First-principles data

## hafnium oxysulfide (HfOS) (R-3m), temperature: 300, doping: 20
a constant relaxation time in r2SCAN with spin-orbit coupling results
Seebeck coefficient with 10²⁰ electrons per cm³ at 300 K from the bands alone: -279 μV/K
Seebeck coefficient with 10²⁰ holes per cm³ at 300 K from the bands alone: 237 μV/K

## AgBiTe2 (R-3m), temperature: 300, doping: 20
a constant relaxation time in r2SCAN with spin-orbit coupling results
Seebeck coefficient with 10²⁰ electrons per cm³ at 300 K from the bands alone: -114 μV/K
Seebeck coefficient with 10²⁰ holes per cm³ at 300 K from the bands alone: 175 μV/K

## strontium hydride (SrH2) (I4/mmm), temperature: 300, doping: 20
a constant relaxation time in r2SCAN with spin-orbit coupling results
Seebeck coefficient with 10²⁰ electrons per cm³ at 300 K from the bands alone: -174 μV/K
Seebeck coefficient with 10²⁰ holes per cm³ at 300 K from the bands alone: 52 μV/K

## RbAcO2 (R-3m), temperature: 300, doping: 20
a constant relaxation time in r2SCAN with spin-orbit coupling results
Seebeck coefficient with 10²⁰ electrons per cm³ at 300 K from the bands alone: -64 μV/K
Seebeck coefficient with 10²⁰ holes per cm³ at 300 K from the bands alone: 245 μV/K

## mercury titanate (HgTiO3) (C2/m), temperature: 300, doping: 20
a constant relaxation time in r2SCAN with spin-orbit coupling results
Seebeck coefficient with 10²⁰ electrons per cm³ at 300 K from the bands alone: -149 μV/K
Seebeck coefficient with 10²⁰ holes per cm³ at 300 K from the bands alone: 358 μV/K

## ordered GeTe0.8Se0.2 (R3m), temperature: 300, doping: 20
a constant relaxation time in r2SCAN with spin-orbit coupling results
Seebeck coefficient with 10²⁰ electrons per cm³ at 300 K from the bands alone: -91 μV/K
Seebeck coefficient with 10²⁰ holes per cm³ at 300 K from the bands alone: 90 μV/K